Simulation summary

ScInN2 in P4/mmm by MS2 (remark: without LO-TO splitting) => ω_max(Γ) 525 cm-1
CuAu-ordered In₀.₅Ga₀.₅Sb by GGA-PBEsol (remark: without LO-TO splitting) => ω_max(Γ) 200 cm-1